DFT results

At the LAK on r2SCAN geometries level, an O atom (bonded to 1 In, 1 Ga and 1 Zn; 3.53 Å from the defect) at interstitial H (charge -1; as H on metal; nearest metals In at 1.9 Å, In at 1.9 Å, Zn at 2.9 Å, Ga at 3.1 Å and Zn at 3.7 Å) in amorphous InGaZnO4 (cooled at 270 K/ps) (remark: such values missed their lab check; a learned potential made the glass; usually not the lowest form at this charge) shows a C_Q (e²qQ/h) of ¹⁷O of 5.01 MHz. At the ωB97M-V//ωB97X-D3(BJ) level, the gas-phase dissociation RhF2Cl → RhFCl + F (remark: not checked against measurements) shows a 0 K bond dissociation energy of 2.74 eV.